Simulation summary

Crystal; Case; Method; Remark; Result
bare W(110); "reaction Hf(NMe2)4 → Hf(NMe2)3* + NMe2* (Hf(NMe2)4 = tetrakis(dimethylamido)hafnium) at a full inhibitor layer of methanethiol (bound by MeSH → CH3S* + ½ H2; 8.1 per nm²), 1.48 nm² cell"; optB88-vdW//r²SCAN+rVV10; "not checked against measurements; from a constrained structure, not a true saddle"; "transition-state energy referenced to the reactants at infinite separation 4.42 eV; energy barrier with respect to the adsorbed state 5.36 eV; shift of the transition-state energy by the inhibitor, inhibited less uninhibited surface, each at its best site 7.38 eV"
clean Cu(111) surface; "reaction [C5HF6O2]* + HfCp(NMe2)3 → NMe2* + [C5HF6O2]Hf(C5H5)(NMe2)2* (HfCp(NMe2)3 = (cyclopentadienyl)tris(dimethylamido)hafnium) at a full inhibitor layer of hexafluoroacetylacetone (enol) (bound by Hhfac → C5HO2F6* + ½ H2; 2.7 per nm²), less one molecule per cell,, 1.48 nm² surface unit cell"; optB88-vdW//r²SCAN+rVV10; not checked against measurements; "transition-state energy referenced to the reactants at infinite separation 0.33 eV; energy barrier with respect to the adsorbed state 1.76 eV; ΔE, separated reactants → adsorbed products -0.34 eV"
a-Al₂O₃ surface covered with fluorine at 7.2 atoms/nm²; reaction MoF6 → MoF5* + F*, 1.11 nm² surface unit cell; HSE06-D3(BJ)//r²SCAN+rVV10; "r2SCAN+rVV10 missed its lab check on barriers; one patch of a glass that a learned potential made; the slab has a lower form"; transition-state energy referenced to the reactants at infinite separation -1.90 eV
TiN (100), bare; "reaction HfCl4 → HfCl3* + Cl* at a full inhibitor layer of pyridine (bound by pyridine → C5H4N* + ½ H2; 4.5 per nm²), less one molecule per cell,, 1.78 nm² surface unit cell"; optB88-vdW//r²SCAN+rVV10; "not checked against measurements; an unconfirmed saddle; other bonds change too"; "transition-state energy referenced to the reactants at infinite separation -0.18 eV; energy barrier with respect to the adsorbed state 0.81 eV; shift of the transition-state energy by the inhibitor, inhibited less uninhibited surface, each at its best site 1.66 eV"